trigonal ZrSeTe (P3m1), two-dimensional crystal, 5 layers thick | PBE+D3(BJ) | energy of cleavage: 0.51 J/m²